Calculated properties

cubic HfN (Fm-3m, cubic), interstitial hydrogen diffusion by r²SCAN+rVV10 on rescaled r²SCAN geometries (remark: not checked against measurements) => migration barrier for 3D diffusion without ZPE correction 1.48 eV, energy barrier to diffusion in 3D with zero-point vibrational energy from r2SCAN 1.45 eV
H_i point defect near the interface of a-Al2O3 on a-In3GaZn2O8, 0.5 Å into the amorphous In3GaZn2O8 from interface 1, bonded to 1 O at charge +1, bonded to 1 Ga + 1 Zn at charge -1, Fermi level at the VBM of amorphous In3GaZn2O8, against H2 molecules by HISS (remark: one site in one model; not checked against measurements) => E_form(q = +1) -3.91 eV, E_form(q = 0) 2.37 eV, E_form(q = -1) 4.93 eV
restructured bare (001) surface of monoclinic HfO2 following uptake of 8.5 HF per nm², 1.05 nm² cell by RPBE//r²SCAN+rVV10 (remark: a rebuilt layer, which a real surface needn't reach) => E_vac(modified) − E_vac(unmodified), each relative to the potential deep in the slab -0.43 eV
bare Mo(110) surface, MoCl5 adsorbed on a full inhibitor layer of 2,2,6,6-tetramethyl-3,5-heptanedione (enol) (bound by Hthd → C11H19O2* + ½ H2; 1.3 per nm²), 1.54 nm² cell by rev-vdW-DF2//r²SCAN+rVV10 (remark: not checked against measurements; its electronic state is in doubt) => adsorption energy of the intact molecule, negative when bound -5.67 eV
reaction H2* → 2 H* on Si-terminated CoSi2(111) precovered with 16.1 Si per nm², 1.12 nm² cell by r²SCAN+rVV10//rev-vdW-DF2 (remark: the same calculation in rev-vdW-DF2 missed its lab check on clean surfaces' barriers; the clean surface was searched harder than the layer; the clean surface's value is doubtful; it binds differently on the clean surface) => change in apparent activation energy relative to the clean surface, both measured from the gas phase 0.23 eV
AlSb, arsenic substitutional on aluminum (AsAl) by G₀W₀@r²SCAN + r²SCAN+rVV10 relaxation energies (remark: spin-orbit coupling matters here, and is left out; not converged with the cell's size; not checked against measurements) => (+1/0) defect level above the top of the valence band 0.76 eV
Cu2O(100) with 5.6 bridging OH per nm² (a model of copper's native oxide), reaction O-H* + RuCp2 → O-Ru(C5H5)* + CpH (RuCp2 = bis(cyclopentadienyl)ruthenium), 1.43 nm² cell by rev-vdW-DF2//r²SCAN+rVV10 (remark: not checked against measurements) => energy of the adsorbed products relative to the separated reactants 0.70 eV, reaction energy between isolated reactants and isolated products 1.42 eV, gaseous product desorption energy 0.72 eV
gaseous AlCl2(NC4H8), name: dichloro(pyrrolidino)aluminium by ωB97M-V//ωB97X-D3(BJ) => N 2p contribution to the orbital from which the electron is removed in vertical ionisation 70 %, H 1s contribution to the orbital from which the electron is removed in vertical ionisation 12 %, C 2p contribution to the orbital from which the electron is removed in vertical ionisation 8 %, Al 3p contribution to the orbital from which the electron is removed in vertical ionisation 4 %, hole-orbital RMS radius (vertical ionisation) 1.6 angstrom
gas-phase silyl group transfer between In(CH3)3 and SiH4 producing In(SiH3)(CH3)2 and CH4 by PBE0-D3(BJ)//ωB97X-D3(BJ) (remark: not checked against measurements) => ΔH‡(298 K) relative to separated reactants on the singlet surface 127.7 kJ/mol
amorphous silicon oxycarbide with 9% C and no H (modelled as Si42C10O64), reaction Si-C + NH3 → Si-NH2 + H-C of one molecule with one Si-C bond, at one 1.89 Å bond picked as typical, with the attacked Si bonded to 2 O and 2 C, and the leaving C to 4 Si at angles of 84°, 103° and 112° to the bond by rev-vdW-DF2 on r²SCAN+rVV10 geometries (remark: barely checked against measurements; the glass is a bond-switching model; probably about 0.2 eV too low, to judge by coupled cluster on molecules) => relative TS energy ΔETS (w.r.t. the gas-phase reactant and guest-free glass) 3.61 eV
reaction CoCp2* → Co(cyclo[CCHCHCHCH])(Cp)* + H* on Al/Co-terminated CoAl(110) by rev-vdW-DF2 (remark: this method puts whole depositions too far uphill; the program warned about an electronic state) => reaction energy with each species adsorbed separately -1.80 eV
amorphous 1:3:6 indium-gallium-zinc oxide, Zn atom (bonded to 4 O; 3.28 Å from the defect) at interstitial H (charge -1; as H on metal; nearest metals Ga at 1.6 Å, Ga at 2.3 Å, Zn at 2.6 Å, Zn at 3.1 Å and Zn at 3.3 Å) by LAK on r²SCAN geometries (remark: such values missed their lab check; a learned potential made the glass; usually not the lowest form at this charge) => ⁶⁷Zn C_Q -11.8 MHz
gas-phase reaction GaHCl2 → GaCl2 + H by a collision-limit estimate on ωB97M(2)//PBE0-D3(BJ) (remark: not checked against measurements) => log10 of the upper limit to the high-pressure-limit rate constant (s⁻¹) at 200 °C -19.4, log10 of the upper limit to the high-pressure-limit rate constant (s⁻¹) at 300 °C -13.1, log10 of the upper limit to the high-pressure-limit rate constant (s⁻¹) at 400 °C -8.7
cleavage of the Ge–O bond in Ge(OH)3-OH by aqueous HF, 3 further explicit waters, etchant at 1 mol/L, associative path by ωB97M-V/C-PCM//B3LYP-D4 (remark: this method missed its lab check; the change with temperature is unreliable) => decadic logarithm of the Eyring–Polanyi rate per bond in s⁻¹ at 80 °C with etchant at 1 mol dm⁻³ 5.2
AlMe3 adsorbed on GaN(10-10), with one NH2 on each top Ga and one H on each top N, coverage 1.01 per nm², intact by ωB97M-V//r²SCAN+rVV10 (remark: not checked against measurements; counts from the monomer, though the vapour can be largely dimers) => E_ads (negative for stable adsorption) -1.57 eV
gas-phase reaction ZnCl(dmae) → ZnCl + dmae, dmae: 2-dimethylaminoethoxo by ωB97M(2)//PBE0-D3(BJ) (remark: not checked against measurements) => bond dissociation energy at 298 K (as an enthalpy) 425.0 kJ/mol